We ran HSE06 on F on O's site next to Ti on Hf's site in HfSiO4 (I41/amd) (charge -1, spin 1, about Cs symmetry, nucleus: F with 1 Si at 1.65 Å and 1 Hf at 2.24 Å, part of the defect, 2.75 Å from the atom with the most spin) (remark: in a test radical the isotropic part was over 25% off the all-electron value) and found that its smallest-magnitude ¹⁹F HFC tensor principal component is 129 MHz, its intermediate-magnitude principal value of the ¹⁹F hyperfine tensor is 130 MHz, its largest-magnitude ¹⁹F HFC tensor principal component is 162 MHz and its A_FC^core(¹⁹F) is -2.89 MHz.

We ran r2SCAN on a Zn atom (bonded to 4 O; 1.78 Å from the defect) at an O vacancy with one H 4.0 Å away (charge +1; as H on metal; the missing O was bonded to 1 In and 2 Zn; the metals nearest to the vacant site are Zn at 1.8 Å, In at 2.2 Å, Zn at 2.3 Å, In at 2.8 Å and Ga at 3.1 Å) in amorphous InGaZnO4 quenched at 270 K/ps (remark: not checked against measurements; a learned potential made the glass; includes a lasting rearrangement of the glass; without the cell's charged background, about 0.2 eV higher per unit of positive charge; with the core hole its sign may differ) and found that its initial-state contribution to the Zn 1s binding energy shift from the average over Zn atoms in the defect-free film is 0.45 eV and its initial-state Zn 1s core-level binding energy shift relative to the same atom in the defect-free structure is 0.23 eV.

We ran ωB97M-V/SMD//B3LYP-D4 on the third transition state in the aqueous cleavage of the Ge-N bond of GeF3-NHGe(OH)3 (a cluster model of the oxidised surface of a nitride of Ge) by OH⁻ (3 further explicit waters, etchant at 1 mol/L, associative path; at this point: Ge-O forms) and found that its Wiberg bond index of the Ge–N bond to the leaving group is 0.78, its intrinsic atomic orbital partial charge on the central germanium atom is 1.78 e, its q_IAO(leaving N) is -1.09 e and its Wiberg bond index of the forming Ge–O bond is 0.10.

We ran HSE06 on r2SCAN geometries on an O atom (bonded to 3 Zn; 3.62 Å from the defect) at an O vacancy (charge 0; the missing O was bonded to 4 Zn; nearest metals Zn at 1.5 Å, Zn at 1.7 Å, Zn at 2.4 Å, Zn at 2.9 Å and Zn at 3.0 Å) in amorphous Ga-Zn oxide (Ga:Zn = 1:5) (remark: such values missed their lab check; a learned potential made the glass; includes a lasting rearrangement of the glass) and found that its ¹⁷O quadrupolar coupling constant C_Q is 4.15 MHz.